First-principles data

rubidium indium sulfide (RbInS₂) (space group C2/c)
functional: r2SCAN+rVV10
formation enthalpy: -1.18 eV atom⁻¹